An O atom (bonded to 2 In, 1 Ga and 1 Zn; 3.43 Å from the defect) at an O vacancy (charge +2; the missing O was bonded to 2 In and 1 Zn; nearest metals Zn at 2.0 Å, In at 2.1 Å, In at 2.3 Å, Zn at 2.7 Å and Zn at 3.1 Å) in non-crystalline InGaZnO$_{4}$ was studied in LAK on r2SCAN geometries (remark: such values missed their lab check; a learned potential made the glass), where its ¹⁷O C_Q equals -3.29 MHz.